Computed values

r²SCAN run on YAu (Cmcm) finished: plasma energy ħω_p (r2SCAN) = 3.82 eV, r2SCAN square-wire resistivity ρ (w = 8 nm, T = 300 K) = 34.1 micro-ohm cm, ρph(77 K) from Ziman's formula with r2SCAN = 5.88 micro-ohm cm, Drude mean free time of electrons at 300 K from the r2SCAN functional = 11.3 fs, r2SCAN relative temperature coefficient of the electron-phonon resistivity, d(ln ρ)/dT, at 300 K = 0.347 % per K, resistivity ratio of the least conductive to the most conductive direction at the r2SCAN level = 1.58